{"compound": "KRhS2", "space_group": "P-3m1", "method": "PBEsol", "cell volume per atom [A^3/atom]": 19.7}
{"compound": "ScInGa2N4", "space_group": "I-4", "system": "keeping the YInGa2N4 lattice", "method": "HSE06", "computed E_gap [eV]": 2.69}
{"compound": "PtIrNi2Si2", "space_group": "P3m1", "method": "r²SCAN", "ρ_ph(300 K) in the ab plane [micro-ohm cm]": 10.45, "phonon-limited resistivity along the c axis at room temperature [micro-ohm cm]": 14.21, "electron-phonon coupling strength λ": 0.185, "electron mean free path at room temperature [nm]": 14.17}
{"compound": "ScAlN2", "space_group": "P4/nmm", "method": "LDA", "remark": "doubtful: it includes the strain energy of another functional's geometry", "formation energy from the elements [eV/atom]": -1.93}